Computed values

- reaction 2 Ni(iPr-amd)2(g) + 7 AlI3(g) + 13/2 H2(g) → Ni2Al3(s) + 4 Al(iPr-amd)I2(g) + 13 HI(g), iPr-amd: N,N'-diisopropylacetamidinate: optB88-vdW//rev-vdW-DF2 (remark: this method missed its lab check, putting depositions too far uphill) electronic reaction energy -0.31 eV, reaction free energy with each gas at 1 bar (200 °C) -1.46 eV, reaction free energy with each gas at 1 bar (300 °C) -1.66 eV, reaction free energy with each gas at 1 bar (400 °C) -1.87 eV
- reaction WOCl4(g) + 2/3 CH3CH2OH(g) → W(s) + 1/3 CO2(g) + CO(g) + 4 HCl(g): optB88-vdW//rev-vdW-DF2 (remark: this method missed its lab check, putting depositions too far uphill) electronic reaction energy 3.87 eV, reaction free energy with each gas at 1 bar (200 °C) 1.04 eV, reaction free energy with each gas at 1 bar (300 °C) 0.55 eV, reaction free energy with each gas at 1 bar (400 °C) 0.05 eV